[LC-ωPBE-D3(BJ)/SMD//B3LYP-D4] HF attack on a Ga(OH)₂(H₂O)-PH₂ cluster representing GaP with Ga–P bond rupture in aqueous medium, 6 extra explicit H2O, [etchant] = 1 M, incoming ligand coordinates to the metal first (remark: this method missed its lab check; includes the metal's uptake of water; the metal may hold too few waters): Gibbs energy change ΔG for forming the prereaction complex from the separated reactants at 25 °C = -16.7 kJ mol⁻¹, Gibbs free energy of the first transition state (Ga-F bond formation) relative to the separated reactants at 25 °C = 10.6 kJ mol⁻¹, free energy of intermediate 1 (bond not yet cleaved, new ligand other than water bound to the metal) at 25 °C with respect to the separated reactants = -25.3 kJ mol⁻¹, G(TS2, 2 H transfers) − G(separated reactants) at 25 °C = 31.3 kJ mol⁻¹, relative free energy of the bond-intact second intermediate bearing a new non-aqua ligand on the metal (25 °C, sum of isolated reactants set to zero) = -14.2 kJ mol⁻¹, product-complex free energy at 25 °C, referenced to the free reactants = -29.7 kJ mol⁻¹